First-principles data

- YBiI6 (C2, no. 5): r2SCAN+rVV10 theoretical minimum direct energy gap 3.16 eV, theoretical Eg^SOC 2.04 eV
- Cs2Zn3ScF12 (R-3m, no. 166): r²SCAN average volume per atom 15.9 A^3/atom
- CaLaAu2Sb2 (P63/mmc, no. 194): r2SCAN+rVV10 PDOS(EF) of calcium 3d orbitals per eV per atom of Ca 0.20, PDOS(EF) of lanthanum 5d orbitals per eV per atom of La 0.81, PDOS(EF) of lanthanum 4f orbitals per eV per atom of La 0.050, PDOS(EF) of gold 5d orbitals per eV per atom of Au 0.093, PDOS(EF) of antimony 5s orbitals per eV per atom of Sb 0.006, PDOS(EF) of antimony 5p orbitals per eV per atom of Sb 0.25
- SrPd2Al9 (I41/amd, no. 141): r²SCAN resistivity × MFP, worst axis 26.9 ×10⁻¹⁶ Ω m²
- MgMn2Sb4O12 (P1, no. 1): r2SCAN+U density of states effective mass for electrons 1.1 m_0, NC (300 K) 2.7e+19 cm^-3, CB1–CB2 separation within the CBM spin channel 1.33 eV, absolute energy difference between the majority- and minority-spin conduction band edges 0.01 eV, hole eff. mass 8.3 m_0, density of states effective mass of holes 6.9 m_0
- Y6NiPt (Pmc21, no. 26): r²SCAN Ni magnetic moment 0.08 Bohr magnetons, Pt magnetic moment 0.04 Bohr magnetons
- Ac2MnSnO6 (C2/m, no. 12): r2SCAN+U occupation n_5s per Sn atom 0.6, band center ε_5s − E_VBM of occupied Sn states -7.88 eV, occupation n_5p per Sn atom 0.8, band center ε_5p − E_VBM of occupied Sn states -5.37 eV, occupation n_2p per O atom 4.9, band center ε_2p − E_VBM of occupied O states -3.61 eV
- TaV2B6 (P6/mmm): r²SCAN E_form -0.73 eV per atom
- C9H12CuN2O7 (P-1, no. 2): r2SCAN+rVV10 ⟨V_Bader⟩(N) 14.6 Å3, ⟨V_Bader⟩(H) 3.9 Å3, ⟨V_Bader⟩(Cu) 10.3 Å3, ⟨V_Bader⟩(C) 8.2 Å3, ⟨V_Bader⟩(O) 16.2 Å3
- TiMnCo2Ir2Al2 (P-4m2, no. 115): r²SCAN logarithmic volume derivative of the magnetic moment 0.89, bulk modulus (K) 206 GPa
- NbMo15 (Pm-3m, no. 221): r²SCAN (remark: metallic, and in good metals electrons carry most of the heat) ratio of bulk modulus to shear modulus 2.19, longitudinal acoustic velocity 6.52 km s⁻¹, S-wave velocity VS 3.48 km s⁻¹, vm 3.88 km s⁻¹, Debye temperature 461 K, amorphous limit of the lattice thermal conductivity 1.2 W/m-K
- Cu6Se2S (C2/m): r²SCAN ⟨V_Bader⟩(Cu) 13.4 Å3, ⟨V_Bader⟩(Se) 27.3 Å3, ⟨V_Bader⟩(S) 20.4 Å3